Computed values

r²SCAN gives Co_Ni at the (110) twin boundary of MnP-type NiSi (0.68 nm² per solute atom) (remark: not checked against measurements) a segregation energy from a substitutional site in bulk NiSi (negative if bound) (most stable site) of -0.01 eV.